Simulation summary

| compound | functional | remark | result |
|---|---|---|---|
| amorphous Si23.8B13.4O53.4N9.4 | r2SCAN+rVV10 | a learned potential made the glass | material density 2.185 g cm⁻³; modulus of elasticity 62.8 GPa; average coordination number of the cations 3.60; mean nearest-neighbour bond distance 1.567 Å; formation energy per atom -2.48 eV per atom |
| amorphous AgSiS (atomic ratio Ag:Si:S = 24:22:54) | r2SCAN with HSE06's shift | a learned potential made the glass | refractive index at 1550 nm 2.280 |